Simulation summary

Ba1 Mg2 O3 (space group P-3m1, No. 164) by r2SCAN meta-GGA -> mean atomic volume 12.7 A^3/atom
Ag1 Cu1 Ga1 In1 Te4 (space group I-4, No. 82) by HSE06 hybrid DFT -> calculated Eg (direct) 1.05 eV, calculated E_gap with SO coupling 0.81 eV
Fe4 Ge1 (space group I4/m, No. 87) by r2SCAN meta-GGA -> ρ_calc 8.09 g cm⁻³, energy relative to the most stable decomposition products 36 meV per atom, cohesive energy Ec 4.54 eV per atom, D(EF) 0.54 per eV per atom
Co2 La4 Sn5 (space group C2/m, No. 12), (100) surface plane by r2SCAN meta-GGA -> electron work function 3.38 eV
Ba8 In8 O19 (space group Cm, No. 8) by r2SCAN meta-GGA -> largest eigenvalue of κ_lat (r2SCAN, phonon BTE, T = 300 K) 2.16 W m-1 K-1
Al3 O2 Sc9 (space group P-3m1, No. 164) by Meep, on r2SCAN -> polarization extinction ratio (PER) of the wire grid at 365 nm 19.1 dB, transmittance of the wire-grid polariser at a wavelength of 365 nm 63 %
pyrite-type CdSe2 by AMSET without the carriers' screening of phonons (r2SCAN's bands fitted to HSE06's, with spin-orbit coupling) -> fraction of electron scattering due to polar phonons in the pure crystal at room temperature 96 %, ratio of the maximum n-type power factor along the best axis to the worst-axis power factor at the same carrier concentration (AMSET, 300 K) 1.0, peak n-type thermoelectric power factor S²σ at room temperature along the most favorable axis, from AMSET 13.2 μW/(cm K²), AMSET n-type conductivity at room temperature for n = 10¹⁹ cm⁻³ 52 S/cm, μn from AMSET at room temperature and 10¹⁹ electrons/cm³ 32 cm² V⁻¹ s⁻¹
Al6 Ca2 Zn3 (space group P-62m, No. 189) by r2SCAN meta-GGA -> λ⟨ω²⟩ (r2SCAN, with any SOC correction) 197 meV², ω_log (r2SCAN, with any SOC correction) 21.1 meV
Sc2 Te3 (space group R-3c, No. 167) by r2SCAN meta-GGA -> bulk modulus B 52 GPa
Mn1 O3 Zr1 (space group R3c, No. 161) by r2SCAN with independent particles and HSE06's gap, at long wavelengths -> static birefringence Δn (IPA) 0.050, n(0) (IPA) 2.06
C1 Sc2 (space group P-3m1, No. 164) by r2SCAN+D4 -> ΔEf -0.56 eV per atom
C1 F2 Tb2 (space group P-3m1, No. 164) by r2SCAN+D4 -> ρ_calc 8.26 g cm⁻³, energy relative to the most stable decomposition products -97 meV per atom